AgTlTe (P-6m2, no. 187) was studied in MACE-MPA-0 (machine-learned potential), where its lowest optical phonon at the zone centre (negative if imaginary) equals 18.45 cm⁻¹.
TaTi3C2N2 (P4/mmm) was studied in SevenNet-0 (machine-learned potential), where its bulk modulus equals 270 GPa.
Within r²SCAN+D3(BJ)-ATM, ZrSnBr8 (P2, no. 3) (remark: doubtful) is found to have a mean electron mass of 2.40 electron masses.
Ba2SrPbPt2O6 (Cm, no. 8) (-0.8% biaxial strain in the (010) plane) was studied in r²SCAN, where its energy relative to the unstrained cell equals 1.300 meV/atom and its mean in-plane stress, positive in tension equals -1.598 GPa.